DFT results

Q: What does PBE+U give for K2Ni3Si5O14 [P-1]?
A: The largest spin moment on one atom is 1.780 μB.

Task: estimate the DFT-LDA result for Ag1 Cr1 S1 Se1 [R3m, rhombohedral] (uniaxial strain ∥ [0001]: +1%).
Answer: largest spin moment on one atom 3.175 μB

Q: What does DFT (PBEsol) give for cubic Co3O4 (biaxial ε_∥ = -2.25%, (111) plane) (remark: not the ground state)?
A: The largest spin moment on one atom is 2.253 μB and the mean in-plane stress, positive in tension is -8.149 GPa.
In the lab, unstrained Co3O4 (Fd-3m) shows an ordered moment of 3.25 μB (for Co, 4.2 K, Co2+ site).

Q: What does DFT (PBE) give for Cd2 Mn1 O4 [Fmmm, orthorhombic]?
A: The largest spin moment on one atom is 2.667 μB.